DFT results

With r2SCAN+rVV10, we obtain for tetragonal ordered Mo$_{0.25}$W$_{0.75}$O$_{3}$ [P4] (remark: doubtful: the cell and its end members may not have kept one structure) an excess enthalpy over a mechanical mixture of P4/ncc WO$_{3}$ and P4/ncc MoO$_{3}$ of 2.859 meV atom⁻¹.